Calculated properties

triclinic Nb10PtAu (P-1, triclinic) by HSE06 hybrid DFT => volume 17.5 Å³ per atom
rhombohedral Sn4Bi2P(10-11) surface (R-3m, rhombohedral), 11.0 Å film by r2SCAN meta-GGA => theoretical band gap 0.00 eV
tetragonal Cu4CrSe4 (I-42m, tetragonal), molybdenum-on-chromium substitution (Mo_Cr), 1 in 4 by HSE06 hybrid DFT => net spin moment of the cell 8 μB, largest spin moment on one atom 3.209 μB
TiVMn2S8 (P-1) by BEEF-vdW (remark: doubtful: it includes the strain energy of another functional's geometry) => formation energy -0.84 eV per atom
cubic ZnInSn (F-43m, cubic), gallium-on-zinc substitution (Ga_Zn), 1 in 8 by r2SCAN meta-GGA => lattice constant a 6.638 Å, mean distance from the doped site to its 8 nearest neighbours 2.911 Å, change in volume per atom 1.088 %
trigonal HgGaTeI (P3m1, trigonal), atomically thin sheet, 3 layers by HSEsol => theoretical smallest direct gap 1.145 eV, hole mass (harmonic mean over directions) 3.498 m_e
monoclinic Ga2Al8P4Sb5As (C2, monoclinic) by DFT (PBEsol) => volume 24.8 Å³ per atom
tetragonal La2ScRh4P3 (P-4m2, tetragonal) by HSE06 hybrid DFT => density of states within about 0.4 eV of the Fermi level 0.355 states/eV per atom
cubic PtCu3 (Pm-3m, cubic), erbium-on-platinum substitution (Er_Pt), 1 in 8 by DFT (PBEsol) (remark: doubtful) => substitution energy 0.85 eV
monoclinic ScAgTe2 (P2/m, monoclinic) by DFT (PBEsol) => lattice constant a 7.192 Å, lattice constant b 4.230 Å, lattice constant c 7.281 Å
Zr2S3 (C2/m) by AM05 => density of states within about 0.4 eV of the Fermi level 0.422 states/eV per atom
monoclinic BeCdSn2As4 (C2, monoclinic) by r2SCAN meta-GGA => volume 25.2 Å³ per atom
delafossite copper indium oxide by HSE06 hybrid DFT => theoretical widest gap near the Fermi level 1.683 eV, theoretical gap between filled and empty levels 1.683 eV
MgHg2Te3 (Cmc21), (100) surface, 13.7 Å film by HSE06 hybrid DFT => mean distance to the nearest neighbour 2.785 Å, distance between the film's outermost nuclei 11.81 Å, shortest distance between two atoms 2.744 Å
trigonal CdZn2STe2 (P3m1, trigonal) by r2SCAN+SOC => electron effective mass 0.13 electron masses
D022 vanadium trialuminide (I4/mmm, tetragonal), silver-on-vanadium substitution (Ag_V), 1 in 9 by r2SCAN meta-GGA => substitution energy 2.34 eV
tetragonal FePt2Au(110) surface (P4/mmm, tetragonal), 7.8 Å film by PET-OMat-S (machine-learned potential) => surface energy 1.67 J/m²
monoclinic InAlS2 (C2/m, monoclinic) by SevenNet-0 (machine-learned potential) => formation energy -0.81 eV per atom
tetragonal Mg2HfPd9 (P4/mmm, tetragonal), neutral palladium-on-magnesium antisite defect (Pd_Mg), 48-atom cell, from the pure elements by r2SCAN meta-GGA => formation energy 1.64 eV
orthorhombic BaBF5 (Pmn2_1, orthorhombic) by sX-LDA => theoretical smallest direct gap 9.718 eV
Bi2Sb2Se3Te3, neutral antimony-on-tellurium antisite defect (Sb_Te) (6-fold site) in a sheet, 20-atom cell by r2SCAN meta-GGA => electron affinity 5.14 eV
Zr6MnBi2 (P-62m) by WC => magnetic moment 0.09 μB per atom
gamma-InSe (R3m), Nb substituting for In (site 2 of 2), 1 in 14 by DFT-LDA => theoretical gap between filled and empty levels 0.000 eV
monoclinic La3Pt3InGaSn (Pm, monoclinic) by BEEF-vdW => volume 24.0 Å³ per atom